[r2SCAN-D4//ωB97X-D3(BJ)] gas-phase dissociative ionization e⁻ + SiMe(OEt)2 → Si(OEt)2⁺ + CH3 + 2 e⁻ (remark: not checked against measurements): 0 K thermochemical threshold energy = 9.81 eV
[r2SCAN-D4//ωB97X-D3(BJ)] gas-phase ion-pair formation e⁻ + ZnCpEt → ZnCp⁻ + C2H5⁺ + e⁻ (remark: not checked against measurements): 0 K thermochemical threshold energy = 9.15 eV
[ωB97M-V//ωB97X-D3(BJ)] gas-phase ion-pair formation e⁻ + TiCp(NH2)3 → Ti(NH2)3⁺ + Cp⁻ + e⁻ (remark: not checked against measurements): 0 K thermochemical threshold energy = 7.86 eV
[PBE0-D3(BJ)//ωB97X-D3(BJ)] gas-phase dissociative electron attachment e⁻ + Hf(tBu)Cl3 → Hf(tBu)Cl2⁻ + Cl (remark: not checked against measurements): 0 K thermochemical threshold energy = 4.56 eV
[PBE0-D3(BJ)//ωB97X-D3(BJ)] gas-phase electron-impact dissociative ionization Sb(NH2) + e⁻ → Sb⁺ + NH2 + 2e⁻ (remark: not checked against measurements; a ground state's spin is unsure; an atom's spin-orbit lowering may be too small): 0 K thermochemical threshold energy = 11.09 eV
[CCSD(T)//ωB97X-D3(BJ)] F-loss channel forming HfCl⁻ in DEA to gaseous HfFCl (remark: not checked against measurements; spin-contaminated): 0 K thermochemical threshold energy = 6.42 eV
[PBE0-D3(BJ)//ωB97X-D3(BJ)] the gas-phase dissociative electron attachment e⁻ + tBuCHO → CH3C(CH2)(CH3)CHO + H⁻, parent molecule: 2,2-dimethylpropanal (remark: not checked against measurements): 0 K thermochemical threshold energy = 3.56 eV
[ωB97M-V//ωB97X-D3(BJ)] gas-phase WF5⁺ production via e⁻ + WF5(OH) → WF5⁺ + OH + 2e⁻ (remark: not checked against measurements): 0 K thermochemical threshold energy = 13.17 eV
[r2SCAN-D4//ωB97X-D3(BJ)] the gas-phase dissociative ionization e⁻ + AsF → As⁺ + F + 2 e⁻ (remark: not checked against measurements; an atom's spin-orbit lowering may be too small): 0 K thermochemical threshold energy = 14.26 eV
[CCSD(T)//ωB97X-D3(BJ)] Br-loss channel forming SiHBr2⁻ in DEA to gaseous SiHBr3 (remark: not checked against measurements): 0 K thermochemical threshold energy = 1.28 eV
[B2GP-PLYP-D3(BJ)//ωB97X-D3(BJ)] reaction ZnCl2(g) + e⁻ → ZnCl⁺(g) + Cl⁻(g) + e⁻ (remark: not checked against measurements): 0 K thermochemical threshold energy = 9.72 eV
[B2GP-PLYP-D3(BJ)//ωB97X-D3(BJ)] dissociative (e,2e) reaction of gas-phase GaH2Br leading to neutral GaH2 and the Br⁺ ion (remark: not checked against measurements): 0 K thermochemical threshold energy = 15.65 eV